Calculations on Hf1 Pt2 S6 (space group C2/m) with r2SCAN+rVV10 yield a formation energy of -0.9 eV per atom.

With DFT-PBEsol, we obtain for Cu1 Sb2 Sn1 (space group I-42d) (+0.75% biaxial strain in the (001) plane) a volume of 29 Å³ per atom.

Calculations on KRhSe2 (space group R-3m) (-1% uniaxial strain along [0001]) with hybrid DFT (HSE06) yield a volume of 23 Å³ per atom.

With PET-MAD-S 1.6+D3(BJ) (machine-learned potential), we obtain for S1 Sb2 Te2 (space group P2/m) (+1% uniaxial strain along [010]) a volume of 30 Å³ per atom.

Calculations on P2 Pt2 U1 (space group P4/nmm) with hybrid DFT (HSE06) yield a formation energy of -1.0 eV per atom.

Calculations on calcite-type GaBO3 (space group R-3c) (on the lattice of IrBO3) with RS-DDH yield a calculated smallest direct gap of 6.188 eV and a median energy of the optical transitions of 13.67 eV.

With DFT (r2SCAN), we obtain for Ti5TaSb2 (space group P-4m2) (-1% uniaxial strain along [001]) a mean transverse strain of 0.275 %.

Calculations on RbLiIrCl6 (space group P312) with TASK yield a calculated band gap of 0.0 eV.

With BLYP, we obtain for hexagonal close-packed palladium a density of states within about 0.2 eV of the Fermi level of 2.649 states/eV per atom and a mean Fermi velocity of 2.201 10⁵ m/s.

Calculations on C4 Mo2 Ta1 W1 (space group P3m1) (+1% biaxial strain in the (0001) plane) with DFT-PBEsol yield a volume of 11 Å³ per atom.

With DFT (r2SCAN), we obtain for HfZrTa2NbC5 (space group Imm2) (+3% biaxial strain in the (001) plane) a longest distance from Ta to its first shell of neighbours of 2.340 Å and a strain normal to the (001) plane of -1.538 %.

With DFT (LDA), we obtain for Cd1 Mg1 O4 Sn2 (space group Cmmm) (remark: doubtful: it includes the strain energy of another functional's geometry) a formation energy of -1.5 eV per atom.

With HSEsol, we obtain for In3 Se1 (space group Imm2) a volume of 26 Å³ per atom.

With DFT (r2SCAN), we obtain for Al8 Ta1 (space group I4/mmm) a density of 4.569 g/cm³, a mean distance to the nearest neighbour of 2.783 Å, a lattice constant a of 8.683 Å, a lattice constant c of 3.826 Å and a mean distance from the Ta site to its 12 nearest neighbours of 2.809 Å.

With hybrid DFT (HSE06), we obtain for Ag5F4I (space group I4/m) a calculated smallest direct gap of 2.204 eV.

With DFT-PBEsol, we obtain for Ti5Cu6Al (space group Immm) (+0.8% biaxial strain in the (010) plane) a calculated band gap of 0.0 eV.